First-principles data

half-Heusler HfRuSb, (110)-oriented surface, 17.7 Å slab by TM → vacuum work function 4.1 eV
NiCu, (001) film, ~8 Å thick ({10-11} of the parent hexagonal lattice) by r2SCAN meta-GGA → vacuum work function 4.3 eV
ScAuAg (P4/nmm), (100) surface, 3.5 Å film by DFT (PBEsol) → vacuum work function 4.2 eV
Mo5Ag (No. 10), (100)-oriented surface, 5.3 Å slab by HISS → vacuum work function 4.2 eV
Ba2AuCu (R3m), (11-20) surface, 11.4 Å film by HSE06 hybrid DFT → vacuum work function 2.5 eV
Ta3Pd (No. 65), (100)-oriented surface, 8.6 Å slab by DFT (PBEsol) → vacuum work function 4.1 eV
Mo2Sb3 (C2/m), (100) surface, 5.9 Å film by r2SCAN+SOC → vacuum work function 5.0 eV
Pd2NiAu3Sn6 (C2/m), (110) surface, 8.1 Å film by optB86b-vdW → vacuum work function 4.5 eV
Ir2Si (No. 62), (100)-oriented surface, 13.1 Å slab by r2SCAN+SOC → vacuum work function 5.0 eV
La2CoAg (No. 11), (010)-oriented surface, 4.5 Å slab by DFT (PBEsol) → vacuum work function 2.7 eV
Ir6NiGa5, (001) film, ~13 Å slab cut parallel to the {110} planes of the cubic parent structure by DFT-LDA (remark: doubtful) → vacuum work function 5.3 eV
Mn3Ir (No. 221), (111)-oriented surface, 8.2 Å slab by HSE06 hybrid DFT (remark: doubtful: the run may have ended in a false, metastable or unconverged electronic or spin state) → vacuum work function 5.1 eV
Sc2BiSe (R-3m), (10-10) surface, 3.4 Å film by r2SCAN+D3(BJ) → vacuum work function 4.0 eV
Sc4RhPd3 (No. 123), (110)-oriented surface, 4.5 Å slab by r2SCAN meta-GGA → vacuum work function 3.5 eV
Nb8Ir (Fmmm), (001) surface, 13.7 Å film by HSE06 hybrid DFT → vacuum work function 4.6 eV
YRh2Zn4 (P42/mnm), (100) surface, 3.7 Å film by HSE06 hybrid DFT → vacuum work function 4.0 eV
TaSnS4 (C2/m), sheet, 1 layer by HSE06+D3(BJ) (remark: doubtful) → vacuum work function 5.6 eV
CaPtGe (Imm2), (100) surface, 4.3 Å film by SCAN+rVV10 → vacuum work function 3.2 eV
α2-trititanium aluminide, (10-10)-oriented surface, 9.9 Å slab by HSE06 hybrid DFT (remark: doubtful) → vacuum work function 3.4 eV
Ag8In3 (C2/m), (110) surface, 11.2 Å film by r2SCAN+D3(BJ)-ATM → vacuum work function 4.0 eV
LaC8 (P6/mmm), (10-11) surface, 12.7 Å film by HISS+SOC → vacuum work function 1.8 eV
VCoGe (No. 62), (010)-oriented surface, 7.3 Å slab by r2SCAN meta-GGA → vacuum work function 4.8 eV
HfTaSe2Te2 (No. 8), sheet, 1-layer by HSE06+D3(BJ) (remark: doubtful) → vacuum work function 4.5 eV
Sr4Mg3, (110) film, about 9 Å thick, with Ca for the outermost Mg by DFT (PBEsol) → vacuum work function 2.7 eV
InAuAs2 (C2/m), (010) surface, 5.5 Å film by r2SCAN+SOC → vacuum work function 3.9 eV
Hf4SbAsP2 (No. 187), (11-20)-oriented surface, 7.4 Å slab by r2SCAN meta-GGA → vacuum work function 4.1 eV
Bi3Te4 (No. 166), sheet, thickness of 2 layers by DFT-LDA → vacuum work function 4.6 eV
Y6ZnSe5 (No. 12), (010)-oriented surface, 12.1 Å slab by HSE06 hybrid DFT → vacuum work function 2.6 eV
GeTe (R-3m), sheet, 4 layers by MS1 (remark: doubtful) → vacuum work function 4.1 eV; vs observed: GeTe (R3m): work function = 4.8 eV (2e+20 carriers per cm³, p-type, from Al-Al2O3-GeTe junction, tunnelling)
ScCr2Ga4 (I4/mmm), (101) surface, 3.9 Å film by PBEsol+SOC → vacuum work function 4.6 eV
SrNiAs2 (No. 63), (100)-oriented surface, 8.7 Å slab by r2SCAN meta-GGA → vacuum work function 3.6 eV
La2Pd6P, (0001) film, thickness: approx. 11 Å, indexing: ordered cell, substitution: Pt for outermost Pd by HSE06 hybrid DFT (remark: doubtful: this k-mesh is coarse for a metal) → vacuum work function 4.3 eV